Simulation summary

According to DFT (r2SCAN), LaCuZrN₂ (P2₁/m, monoclinic) has a formation energy of -1.4 eV per atom.

According to r2SCAN, of the electrons alone, at long wavelengths, Ag₂TaSbO₆ (C2/m, monoclinic) has a refractive index of 2.080 and a birefringence of 0.125.

According to r2SCAN+rVV10, Mg2Ti(CN2)N2 (P63/mmc) has a calculated least direct gap of 1.77 eV.

At the r2SCAN0 level, BeBPO4F2 (Fdd2) shows a magnetic moment of 0.0 μB per atom.

According to r2SCAN+rVV10, Mo₃PN₄ (R3m, rhombohedral) has an energy above competing phases of -1 meV/atom, a cohesive energy of 5.73 eV/atom and a states at Fermi level of 0.17 per eV per atom.

According to DFT (r2SCAN), SmGdCrNiSi₄ (012) (Pmmn, orthorhombic) has a work function of 3.0 eV.

According to DFT (r2SCAN), Ti₁₄SiO₃₀ (P-42m, tetragonal) has a formation energy of -3.3 eV per atom.

According to DFT (r2SCAN), Sn5Ge4 (I-4m2) has a magnetic moment of 0.0 μB per atom.

At the DFT (r2SCAN) level, AuIrO₄ (P2/m, monoclinic) shows a formation energy of -0.4 eV per atom.

According to the learned potential PET-MAD, at its own relaxed structure and not DFT's, Nb₇In₃Sn₃ (P-43m, cubic) has a volume in a learned potential, at its own relaxed structure of 20.20 Å³ per atom, a formation energy in a learned potential, at its own relaxed structures of -0.034 eV per atom and an energy above rivals in a learned potential, at its own relaxed structures of 152 meV per atom.

At the DFT (r2SCAN) level, V₂AuGe (Pmmn, orthorhombic) shows a magnetic moment of 0.0 μB per atom.

At the DFT (r2SCAN) level, Ti3WN6 (P-3) shows a formation energy of -1.2 eV per atom.